| compound | space group | method | Voigt–Reuss–Hill shear modulus [GPa] | VRH-averaged elastic modulus E [GPa] |
|---|---|---|---|---|
| CN4Ti4W | Imm2, #44 | SevenNet-0 (machine-learned potential) | 105.6 | 281.1 |